TiS2 in P63mc, on the lattice of SnS2 by PBE+D3(BJ) (remark: doubtful: the gap is so narrow that the bands may be inverted) => hole effective mass m_h* harmonically averaged over directions 0.730 m_e
IrTi3Si4 in Pm, biaxial ε_∥ = +0.5%, (001) plane by PBEsol => average volume per atom 14.2 A^3/atom